Calculated properties

Compound	Symmetry	Case	Functional	Remark	Result
AlPt4Sc2Si3	P-4m2, no. 115	Ge_Si (8-fold site), 1 of 12 replaced	MS1	doubtful: it includes the strain energy of another functional's geometry	substitution energy 0.13 eV
ZnBaP	C2/m, no. 12	-	PBEsol	-	formation energy -0.72 eV/atom
scheelite-type YVO4	I41/a	Hf substituting for V, 1 in 4	r2SCAN	-	lattice constant a 5.117 Å; lattice constant c 11.11 Å; mean distance from the doped site to its 4 nearest neighbours 1.966 Å; change in volume per atom 2.741 %
AgPd2Sc2	P4/mbm, no. 127	Zn_Pd, 1 of 12 replaced	PET-OMat-S (machine-learned potential)	-	substitution energy 0.97 eV
In3B3P5As	P3m1, no. 156	Si_B (next to 3 As and 1 P), 1 of 9 replaced	r2SCAN	-	lattice constant a 3.735 Å; lattice constant c 18.96 Å; mean distance from the doped site to its 4 nearest neighbours 2.431 Å; change in volume per atom 2.578 %
beta-AuTi3	-	In_Ti, 1 of 24 replaced	SOGGA	doubtful: it includes the strain energy of another functional's geometry	substitution energy 0.72 eV
In2GaSb3	P21	-	r2SCANh	-	theoretical widest gap near the Fermi level 0.478 eV; theoretical gap between filled and empty levels 0.478 eV
thortveitite (Sc2Si2O7)	C2/m, no. 12	Pd_Sc, doped with 25% palladium	DSH	-	theoretical gap between filled and empty levels 4.008 eV; net spin moment of the cell 1 μB; largest spin moment on one atom 0.734 μB
ZnIr4Nb5	P4/mmm, no. 123	neutral Vac_Nb (site 1 of 3), relative to the pure elements, supercell of 40 atoms	BEEF-vdW	doubtful: it includes the strain energy of another functional's geometry	formation energy 2.14 eV
Nb2HfSb	Cmcm, no. 63	(001) facet, 5.3 Å slab	AM05	-	theoretical band gap 0.00 eV
fluorite-type Al2Pt	Fm-3m, no. 225	(311) facet, 7.1 Å slab	PBEsol	-	surface energy 1.88 J/m2
ordered Ge0.0625Si0.9375	R3, no. 146	P_Si (site 5 of 7), 1 of 30 replaced	r2SCAN+SOC	-	substitution energy -0.04 eV
AlCo4Ti5	P4/mmm, no. 123	(101) facet, 8.5 Å slab	PBEsol	-	mean distance to the nearest neighbour 2.467 Å; distance between the film's outermost nuclei 7.720 Å; shortest distance between two atoms 2.347 Å
MoNb5	C2/m, no. 12	-	r2SCAN	-	density of states within about 0.4 eV of the Fermi level 1.140 states/eV per atom
Ga4CuIr3Sr2	P-4m2, no. 115	-	BEEF-vdW	-	density of states within about 0.4 eV of the Fermi level 0.464 states/eV per atom
ordered Cd0.6Hg0.4Te	Cm, no. 8	Cl_Te (next to 4 Cd), 1 of 15 replaced	r2SCAN	-	substitution energy 0.16 eV